DFT results

Within BEEF-vdW on rescaled rev-vdW-DF2 geometries, O in-diffusion at the Ni-terminated δ-Ni2Si(100) surface (b < a < c, O coverage 1.9 nm⁻², from the lowest-energy adsorption site to the lowest-energy site at depth ≤ 2.15 Å) (remark: not checked against measurements) is found to have an overall barrier (without zero-point energy) of 2.67 eV.
Within r²SCAN+rVV10 with HSE06 band edges, a F_i center in BiSbTe3 (space group P2/m) (ordered alloy, elemental reference states for all atomic chemical potentials) (remark: an unsure finite-size correction; a lower state may be missing; not checked against measurements) is found to have a formation energy with Fermi level in mid gap of -2.38 eV and a most stable charge with Fermi level in mid gap of -1 e.
The etch step *In + *OH + HBr(g) → *In-Br + H2O(g) (HBr turning OH into H2O, with its Br going to In; once the site has reacted with 1 HBr) on bare amorphous InGaZnO4 (1.16 nm² cell) was studied in rev-vdW-DF2//r²SCAN+rVV10 (remark: not checked against measurements; one patch of a glass that a learned potential made; other bonds change too; the path doesn't form the gaseous product; the reference surface relaxed to a lower form), where its reverse barrier (from the adsorbed products) equals 1.24 eV.
The reaction SiCl4 → SiCl3* + Cl* (dissociative adsorption) on clean monoclinic HfO2(-111) (1.31 nm² slab cell) was studied in ωB97M-V//r²SCAN+rVV10 (remark: not checked against measurements), where its adsorption energy before reaction (negative if bound) equals -1.92 eV, its reaction energy (from the separated reactants to the product) equals -2.78 eV and its reaction energy (from the separated reactants to the product, at the best site found) equals -3.05 eV.